| crystal | system | functional | remark | activation energy from the adsorbed state [eV] | transition-state energy relative to the separated reactants [eV] | reverse reaction barrier relative to the adsorbed product state [eV] |
|---|---|---|---|---|---|---|
| α-cristobalite SiO2(101) with 4.9 single silanols per nm² | reaction O-H* + AlMe3 → O-AlMe2* + CH4 (first ligand exchange), 1.63 nm² cell | RPBE//r²SCAN+rVV10 | r2SCAN+rVV10 missed its lab check on barriers | 0.41 | 0.19 | 1.86 |